Simulation summary

When a molybdenum atom occupying an aluminum lattice site in alpha-alumina (R$\bar{3}$c) (charge +2, spin 1/2, about C1 symmetry, nucleus: Al with 6 O at 1.83 to 2.00 Å, 3.58 Å from the atom with the most spin) is calculated with hybrid DFT (HSE06) (remark: the isotropic part lacks core polarization), the ²⁷Al isotropic hyperfine coupling constant is 11.9 MHz and the ²⁷Al dipolar hyperfine coupling b (A$_∥$ = a$_{iso}$ + 2b) is 1.46 MHz.
When a missing aluminum atom adjacent to a zinc atom occupying an aluminum lattice site in 2H-aluminum nitride (charge 0, spin 1, about Cs symmetry, nucleus: Al with 4 N at 1.84 to 1.89 Å, 1.89 Å from the atom with the most spin, mean of 2 alike) is calculated with DD-PBE0 on HSE06 geometries (remark: the ground state is unsure; may be spin-contaminated; the isotropic part lacks core polarization), the ²⁷Al isotropic hyperfine coupling constant is -14.1 MHz and the ²⁷Al dipolar hyperfine coupling b (A$_∥$ = a$_{iso}$ + 2b) is 0.62 MHz.